[scalar-relativistic LDA] isolated neutral Ge–Pt atom pair, lowest-energy electronic solution found, head-on encounter, energy as ECM (remark: not checked against measurements; lacks spin-orbit coupling, which matters here): distance of closest approach (at 1 eV) = 1.653 Å, distance of closest approach (at 3 eV) = 1.613 Å, distance of closest approach (at 10 eV) = 1.513 Å, distance of closest approach (at 30 eV) = 1.357 Å, distance of closest approach (at 100 eV) = 1.133 Å, distance of closest approach (at 300 eV) = 0.905 Å